Computed values

Co4Ni5Al in Cmmm, elements: metals; r²SCAN; minimum anti-site pair energy: 0.22 eV
KGd2H2Se2 in P63/mmc, (0001) surface; r²SCAN; electron work function: 1.61 eV
NaInSiO3 in Cc; r2SCAN, with faces that a learned potential relaxed and DFT didn't; E_form of a 5 nm particle from MLFF-relaxed slabs not re-relaxed in DFT: -2.141 eV per atom
Al2SnS4 in #97, (110) facet; r²SCAN; ionization energy: 5.97 eV